First-principles data

NBN on Ir(111) by rev-vdW-DF2 (remark: this method missed its lab check) -> formation energy (gas-phase references: NH3, BH3, H2) 0.41 eV
dissociative electron attachment to gas-phase Nb(O)H3 yielding O⁻ and NbH3 by CCSD(T)//ωB97X-D3(BJ) (remark: not checked against measurements; some of this molecule's thresholds have a large triples correction; a structure keeps a stray imaginary mode) -> 0 K thermochemical threshold energy 6.79 eV
Hf_Ru in Ru(0001) (site depth 2.1 Å) by rev-vdW-DF2 (remark: this method missed its lab check on pure metals) -> formation energy of substitutional Hf on the Ru site (referenced to the elemental solids) -1.01 eV, E_segr from a like site at 4.2 Å depth to this site (negative if exothermic) -0.46 eV
CH3C(CH2)CH3* → CH3C(CH)CH3* + H* on the Al-terminated Al3Ti(110) surface by r2SCAN+rVV10//rev-vdW-DF2 (remark: the same calculation in rev-vdW-DF2 missed its lab check; the surface itself rearranges) -> activation barrier relative to the adsorbed reactant 1.23 eV, transition-state level on the energy profile, with the gas-phase reactant as zero 0.67 eV
an isolated pair of neutral F and Al atoms, lowest electronic state found, spin-unrestricted by scalar-relativistic Hartree-Fock (remark: unlike r2SCAN's) -> number of spin-up minus spin-down electrons with the atoms 0.1 Å apart 4
the reactant complex of the gas-phase protolysis Ni(tmeda)Cl2 + N2H4 → Ni(NH2NH)(tmeda)Cl + HCl, triplet; tmeda: tetramethylethylenediamine by ωB97X-V -> sum of Hirshfeld atomic charges Σq over the fragment from reactant 1 -0.16 e, net spin population (α − β) on the first reactant moiety 1.93
amorphous SiO2 with 4.1 OH/nm², reaction O-[C4H12NSi]* + Hf(NO3)4 → O-Hf(NO3)3* + [C4H12NSi]NO3 at a full inhibitor layer of bis(dimethylamino)dimethylsilane (bound by SiMe2(NMe2)2 + H* → SiC4H12N* + C2H7N; 2.1 per nm²), less one molecule per cell,, at a gas pressure of 10 Pa, in a 1.45 nm² simulation cell by transition-state theory on HSE06-D3(BJ)//r2SCAN+rVV10 (remark: not checked against measurements; one patch of a glass that a learned potential made; the reference layer relaxed to a lower form; the slab has a lower form; with estimated vibrations) -> base-10 logarithm of the unimolecular rate constant from the adsorbed state in s⁻¹ at 250 °C -9.9
calcium-doped HfO2 in the polar Pca2_1 phase, Ca on 6.25% of cation sites with compensating V_O on 3.12% of O sites, stress-free, Hf30Ca2O62 SQS supercell, one configuration by r2SCAN (remark: not checked against measurements) -> bulk modulus K (VRH) 207 GPa, G_VRH 103 GPa
β-Si3N4(0001) with 6.0 NH2 and 6.0 NH per nm², gain peak (mostly the N-H stretch of hydrogen-bonded NH bonded to two Si; the higher in wavenumber of 2 such) in the infrared difference spectrum (after less before, reacting groups only, field normal to the surface, 20 cm-1 line width) of the step N-H* + SiH2I2 → N-SiH2I* + HI, 1.5 nm² cell by r2SCAN+rVV10 (remark: such values missed their lab check in r2SCAN+rVV10; the product may have lower forms) -> vibrational frequency in the harmonic approximation 3314 cm⁻¹
AlN (P6_3mc), ordered alloy with Sn on 1 of 8 Al sites, wurtzite, charge-neutral Al7SnN8 supercell, space group P3m1, (10-10)[-12-10] shear, other stress components relaxed by r2SCAN (remark: run without spin, though a magnetic state lies lower at the highest stress) -> strain normal to the shear plane at 17.5% shear strain 2.3 %, strain normal to the shear plane at 21% shear strain 3.0 %, strain normal to the shear plane at 24.5% shear strain 3.6 %, strain normal to the shear plane at 26.2% shear strain 3.9 %, strain normal to the shear plane at 28% shear strain 4.1 %
yttrium-doped TiO2 anatase with interstitial lithium (2 Y in place of Ti and 2 Li_int in 8 formula units), space group P-1, lowest-energy configuration sampled, fully relaxed at zero pressure, a ≤ b in the parent anatase frame by PBEsol on r2SCAN+rVV10 geometries (remark: not checked against measurements; the anatase cell is partly reconstructed) -> mean Z*aa(O) -3.03 e, average Born dynamical charge of O along b -2.78 e, average Born effective charge of O along the c axis -2.59 e, mean Z*aa(Li) 0.73 e, average Born dynamical charge of Li along b 0.89 e, average Born effective charge of Li along the c axis 0.79 e
dissociation step *CH3C(CH)CH → *CH3CCH + *CH on the (110) facet of Mo by optB88-vdW//rev-vdW-DF2 (remark: the same calculation in rev-vdW-DF2 missed its lab check) -> activation barrier relative to the adsorbed reactant 0.32 eV
heavily Te-doped Si3Ge (P-4m2) with 6.25% substitution on the Ge sublattice (7.5×10²⁰ cm⁻³), ordered alloy, periodically repeated neutral dopants, lattice constants fixed at the undoped r2SCAN values, no SOC by LAK on r2SCAN geometries (remark: not checked against measurements) -> calculated intrinsic band gap of the host material 0.929 eV
aqueous cleavage of the Ta-O bond of TaO(OH)2-OTaO(OH)2 (a cluster model of Ta2O5) by oxalic acid, 3 further explicit waters, etchant at 1 mol/L by r2SCAN-D4/SMD//B3LYP-D4 (remark: this method missed its lab check; includes the metal's uptake of water; the metal may hold too few waters; forms with a further bridge, which can be much lower, were left out) -> ΔGRC relative to isolated reactants (T = 25 °C) -69.1 kJ mol⁻¹, product-complex free energy at 25 °C, referenced to the free reactants -92.8 kJ mol⁻¹
amorphous multicomponent oxide with In, Ga and Zn cations in a mole ratio of 4:1:1, Ga atom (bonded to 4 O; 3.80 Å from the defect) at an O vacancy (charge 0; the missing O was bonded to 3 In and 1 Zn; nearest metals In at 1.7 Å, In at 2.1 Å, Zn at 2.3 Å, In at 2.4 Å and Zn at 3.3 Å) by LAK on r2SCAN geometries (remark: such values missed their lab check; a learned potential made the glass; it may ionize in a larger cell) -> nuclear quadrupole coupling constant C_Q of ⁷¹Ga -24.8 MHz
zinc-blende BP (F-43m), O(i) defect, charge state 0, 1×10²⁰ defects per cm³ by r2SCAN + T-matrix and Boltzmann transport (remark: this method missed its lab check; rough, as an atom is too loosely held to be harmonic) -> phononic thermal conductivity kph at 200 K 380 W/(m·K), phononic thermal conductivity kph at 400 K 180 W/(m·K), phononic thermal conductivity kph at 600 K 124 W/(m·K)
Si(001)-(2×1)-H surface, reaction SiH2(g) + H* → SiH3* (insertion in a surface bond) at a surface Si atom, 2.36 nm² slab cell by ωB97M-V//r2SCAN+rVV10 (remark: not checked against measurements; a structure isn't fully relaxed) -> energy of the product relative to the separated reactants -2.68 eV
a free-standing (100) film of 6 cation layers cut from monoclinic (P21/c) Hf0.5Zr0.5O2, Hf and Zr in alternate planes, with 2 × (O replaced by NH) on each face per 27 Å² cell by r2SCAN on r2SCAN+rVV10 geometries (remark: not checked against measurements) -> surface energy γ (mean of both faces, relative to the crystal and free NH3 and H2O at 0 K) 2.9 J/m^2, total energy referenced to the monoclinic (P21/c) bulk crystal and isolated NH3 and H2O at T = 0 K 824.1 meV per cation, energy of reaction of the bare film with NH3 to release H2O, per O replaced by NH (exothermic if negative) 0.900 eV
clean (111) surface of copper, C atom (bonded to 2 H and 2 C) of intact adsorbed EtCOOH, 1.14 nm⁻² coverage by PBEsol ΔSCF on r2SCAN+rVV10 geometries (remark: not checked against measurements; the hole is probably overscreened in this small cell; a charge-transfer final state, so the main line may lie higher) -> core-level C 1s binding-energy shift (relative to C bonded to 2 H and 2 C in gaseous EtCOOH, after adding the adsorbate-free surface's work function) -0.40 eV
amorphous InGaZnO4 generated with a cooling rate of 3 K/ps, O atom (bonded to 2 Ga and 2 Zn; 3.98 Å from the defect) at interstitial H (charge -1; as a hydroxyl; nearest metals Ga at 2.3 Å, Ga at 2.5 Å, In at 2.7 Å, In at 2.9 Å and Ga at 2.9 Å) by LAK on r2SCAN geometries (remark: such values missed their lab check; a learned potential made the glass; it may ionize in a larger cell; metals trap two of the electrons, and in HSE06 such forms are almost never as stable as charge +1; includes a lasting rearrangement of the glass) -> nuclear quadrupole coupling constant C_Q of ¹⁷O 3.22 MHz
gas-phase dissociation Hhfac⁻ → hfac + H⁻, parent molecule: hexafluoroacetylacetone (enol), hfac: the neutral radical of the hexafluoroacetylacetonato ligand by ωB97M-V//ωB97X-D3(BJ) (remark: not checked against measurements) -> D(0 K) 5.08 eV
ZrO2 (P4_2/nmc), C(i) defect by r2SCAN with HSE06 band edges (remark: a lower state may be missing; such peaks were too low in GaN) -> PL band maximum ħω_max for radiative capture of a VBM hole in charge state 0 2.21 eV
Rh atom dissolved interstitially in amorphous InGaZnO4, charge state q = +3, electron chemical potential at midgap, average over the cells' most stable sites by r2SCAN (remark: not checked against measurements; a learned potential made the glass) -> E_sol (ref. bulk Rh) -0.37 eV, insertion energy relative to an isolated Rh atom -5.77 eV
gaseous Mg(NEtMe)(OH)⁺, doublet, cation of: (ethylmethylamido)(hydroxo)magnesium by ωB97X-D3(BJ) -> zero-point vibrational energy (ZPVE) 3.307 eV